DFT results

We ran r2SCAN with independent particles and G0W0's gap, at 589 nm on Sn16O31 (space group #42) (gap: G0W0, wavelength: 589, thickness: 500) and found that its refractive index n at 589 nm (below the direct band gap) is 2.28 and its birefringence at 589 nm (if below the direct band gap) is 0.233.
When Ti3Mg2O8 (space group #31) (gap: HSE06, wavelength: 589, thickness: 500) is calculated with r2SCAN with independent particles and HSE06's gap, at 589 nm, the refractive index n at 589 nm (below the direct band gap) is 2.14 and the birefringence at 589 nm (if below the direct band gap) is 0.212.
When ordered Ga0.5Al0.5N (space group #26) (gap: HSE06, wavelength: 589, thickness: 500) is calculated with r2SCAN with independent particles and HSE06's gap, at 589 nm, the refractive index n at 589 nm (below the direct band gap) is 2.15 and the birefringence at 589 nm (if below the direct band gap) is 0.034.
We ran r2SCAN with independent particles and HSE06's gap, at 589 nm on Si3F10 (space group Pm) (gap: HSE06, wavelength: 589, thickness: 500) and found that its refractive index n at 589 nm (below the direct band gap) is 1.36 and its birefringence at 589 nm (if below the direct band gap) is 0.184.
When ordered CsSn2.5Si1.5B8N8F12 (space group #1) (gap: HSE06, wavelength: 589, thickness: 500) is calculated with r2SCAN with independent particles and HSE06's gap, at 589 nm, the refractive index n at 589 nm (below the direct band gap) is 1.62 and the birefringence at 589 nm (if below the direct band gap) is 0.151.
When WSc2O6 (space group #13) (gap: HSE06, wavelength: 589, thickness: 500) is calculated with r2SCAN with independent particles and HSE06's gap, at 589 nm, the refractive index n at 589 nm (below the direct band gap) is 2.28 and the birefringence at 589 nm (if below the direct band gap) is 0.104.
We ran r2SCAN with independent particles and r2SCANh's gap, at 589 nm on Ti2Bi2O7 (space group #145) (gap: own, wavelength: 589, thickness: 500) and found that its refractive index n at 589 nm (below the direct band gap) is 2.56 and its birefringence at 589 nm (if below the direct band gap) is 0.002.
We ran r2SCAN+U with independent particles and HSE06's gap, at 589 nm on MgBeTi2V2O8 (space group C2221) (gap: HSE06, wavelength: 589, thickness: 30) and found that its refractive index n at 589 nm (below the direct band gap) is 2.97 and its birefringence at 589 nm (if below the direct band gap) is 0.234.